{"formula": "Ca2NbO3N", "sg": "Cmc2_1", "xc": "r²SCAN", "volume [Å³/atom]": 14.1}
{"formula": "Mo2CrSi", "sg": "Ama2", "xc": "r²SCAN", "volume [Å³/atom]": 13.7}
{"formula": "RaVOF4", "sg": "Fdd2", "xc": "r²SCAN+U", "volume [Å³/atom]": 15.0}
{"formula": "WCr4Al", "sg": "F-43m", "xc": "r²SCAN", "volume [Å³/atom]": 12.7}
{"formula": "V14MoAl", "sg": "Cmmm", "xc": "r²SCAN", "volume [Å³/atom]": 13.7}
{"formula": "KNa2BaFeTi3Si4O18", "sg": "P1", "xc": "r²SCAN+U", "volume [Å³/atom]": 12.7}
{"formula": "PdPtGe2", "sg": "Pmn21", "xc": "r²SCAN", "volume [Å³/atom]": 16.3}
{"formula": "SrMg2Ir", "sg": "Cmcm", "xc": "r²SCAN", "volume [Å³/atom]": 24.2}
{"formula": "HgSeCl", "sg": "P-1", "xc": "r²SCAN+rVV10", "volume [Å³/atom]": 26.9}
{"formula": "Sr3U2PuN6", "sg": "C2/m", "xc": "r²SCAN", "volume [Å³/atom]": 16.6}
{"formula": "Ti4Cr2Ga3C3", "sg": "C2/c", "xc": "r²SCAN", "volume [Å³/atom]": 12.7}
{"formula": "Fr2ThO3", "sg": "C2/m", "xc": "r²SCAN", "volume [Å³/atom]": 23.4}
{"formula": "MgIrAs", "sg": "Pnma", "xc": "r²SCAN", "volume [Å³/atom]": 16.4}
{"formula": "HgAsP", "sg": "P3m1", "xc": "r²SCAN+rVV10", "volume [Å³/atom]": 24.9}
{"formula": "Zr4Rh3Ge", "sg": "Pm", "xc": "r²SCAN", "volume [Å³/atom]": 18.5}
{"formula": "Zr2Cr4Ni3C3", "sg": "C2/c", "xc": "r²SCAN", "volume [Å³/atom]": 11.7}